Computed values

calcium zinc gallium silicide CaZn2GaSi in I-4m2, lead atom occupying a gallium lattice site, 1-in-5 replacement | r2SCAN meta-GGA (remark: doubtful) | substitution energy E_sub 1.02 eV
intermetallic SrZn2, (10-11) surface slab, thickness of about 14 Å, with substitution of the outermost Sr by Eu | HISS | vacuum work function 2.78 eV
SnBiSbTe4 in P2/m, atomically thin sheet, 1-layer slab | r2SCAN+rVV10 | ΔH_f -0.18 eV/atom
intermetallic LuCr4Al8 in I4/mmm, neutral chromium on the aluminum site (14-fold site), 26-atom simulation cell | DFT (PBEsol) | average outward displacement of the defect's nearest neighbors -0.056 Å | maximum host-atom displacement Δr_max 0.135 Å
V2Ru in Cmcm, (001) surface, 10.5 Å film | r2SCAN meta-GGA | surface energy per unit area 2.95 J/m²
titanium selenide Ti2Se3 in R-3c, (10-11) facet, 5.2 Å thick film | DFT (PBEsol) (remark: doubtful: the gap is so narrow that the bands may be crossed or inverted) | calculated band-gap energy 0.10 eV
wurtzite-stannite Cu2CdSiSe4, arsenic atom occupying a copper lattice site, 1-in-8 replacement | DD-RSH-CAM | calculated maximum bandgap in the neighbourhood of the Fermi energy 1.561 eV | calculated gap between the highest occupied and lowest unoccupied levels 1.561 eV
HgZn7S4Te4 in P3m1, arsenic atom occupying a tellurium lattice site (site 4 of 4), 1-in-12 replacement | DFT (PBEsol) (remark: doubtful) | M_tot per cell 0.190 Bohr magnetons | maximum local spin moment 0.027 Bohr magnetons